{"compound": "reactant complex (RC) for the ligand-exchange reaction WHBr₄ + BH₃ → WH₂Br₃ + BH₂Br in the gas phase", "system": "doublet spin state", "method": "r²SCAN-D4//ωB97X-D3(BJ) (ωB97X-V for some structures)", "remark": "not checked against measurements; strong spin-orbit coupling is left out", "H − H(separated reactants) at 298 K [kJ mol⁻¹]": -114.4}
{"compound": "bare (100)-oriented germanium surface with asymmetric dimers in a primitive (2×2) pattern", "system": "Cl atom (bonded to Ge of the surface) of the adsorbed product of the step TiCl4 → TiCl3* + Cl*, adsorbed at an areal density of 0.78/nm²", "method": "HSE06 ΔSCF on r²SCAN+rVV10 geometries", "remark": "not checked against measurements; the product may have lower forms", "Cl 2p3/2 binding energy shift relative to Cl bonded to Ti in gas-phase TiCl₄ [eV]": -3.13}
{"compound": "substitutional Sc at the Ir site 4.4 Å below the Al/Ir-terminated IrAl(110) surface", "method": "rev-vdW-DF2", "remark": "this method missed its lab check on pure metals", "substitution energy of Sc for Ir relative to bulk Sc and bulk Ir [eV]": 1.26}
{"compound": "amorphous InGaZnO4 of low density (5.24 g/cm³)", "system": "Ga atom (with a share of the trapped electrons; neighbours O at 1.86, 1.93 and 1.93 Å; nearest metal Ga at 2.55 Å; 1.32 Å from the defect) at an O vacancy (charge 0; the missing O was bonded to 2 Ga and 1 Zn; nearest metals Ga at 1.3 Å, Ga at 1.5 Å, Zn at 3.1 Å, Ga at 3.9 Å and In at 3.9 Å)", "method": "r2SCAN meta-GGA", "remark": "not checked against measurements; a learned potential made the glass; with the core hole its sign may differ", "initial-state chemical shift of the Ga 1s binding energy from its mean in the defect-free film [eV]": 0.00, "ΔE_B(Ga 1s, initial state) with respect to the same site in the defect-free cell [eV]": 0.14}